DFT results

GGA-PBEsol predicts that hexagonal InPtYb (P-62m) has a ΔE(f → empty bands) in the Hubbard-I limit of 6.0 eV.

r²SCAN gives rhombohedral GaCo8Hf3 (R3m) a shear modulus G of 57 GPa and an elastic modulus of 156 GPa.

r²SCAN+rVV10 predicts that rhombohedral BaZnC2O6(10-14) (R-3) has an IP of 6.2 eV.

r²SCAN+rVV10 predicts that trigonal SbS (P-3m1) has a formation energy from the elements of -0.2 eV/atom.

HSE gives orthorhombic Mo2LiO4 (Imm2) an average volume per atom of 10 A^3/atom.

HSE gives cubic Al6Ca4O13 (I-43m) a calculated E_gap of 5.6 eV.

the RPA on the volume (on r²SCAN's orbitals) gives monoclinic Cs3BAs2 (C2/c) a V0 (RPA) of 38.66 A^3/atom.

r²SCAN gives half-Heusler BiAuCa(110) a workfunction of 3.4 eV.

PBEsol+DMFT at 600 K, paramagnetic gives orthorhombic RuLa2N3 (Immm) an effective mass enhancement from dynamical mean-field theory of 1.43, a Sommerfeld coefficient γ per formula unit from DMFT of 15.4 mJ/(mol K²), an equal-time local moment from DMFT of 1.692 μ_B, a long-time local moment from DMFT of 0.53 μ_B and a DMFT-calculated electronic gap of the paramagnet of 0.0 eV.

r²SCAN+rVV10 predicts that the (010) surface of orthorhombic SiP (Cmc21) has a surface energy of 1.1 J m⁻².

HSE predicts that triclinic SnTiCa2Si2O10 (P-1) has a calculated E_gap of 5.1 eV.

HSE predicts that Y(NO3)3 (P21/c) has a calculated direct gap Eg^dir of 5.37 eV and a calculated Eg (with SOC) of 5.37 eV.

r²SCAN predicts that orthorhombic UBaSi2O8 (Cmcm) has a density ρ of 5.19 g/cm³, a decomposition energy ΔEd (compound minus competing phases) of 6 meV atom⁻¹ and a cohesive energy of 6.52 eV/atom.

r²SCAN+rVV10 predicts that rhombohedral GaZnPS (R3m) has an average volume per atom of 20 A^3/atom.

r²SCAN predicts that AgCuZnSnTe4 (I-4) has a density ρ of 5.89 g/cm³, a decomposition energy ΔEd (compound minus competing phases) of 11 meV atom⁻¹ and a density of states at the Fermi energy of 0.03 per eV per atom.

diffusion Monte Carlo on cohesion (with LDA's fixed nodes) gives monoclinic ScLiSi2O6 (C2/c) an atomisation energy per atom calculated with diffusion QMC of 6.44 eV/atom.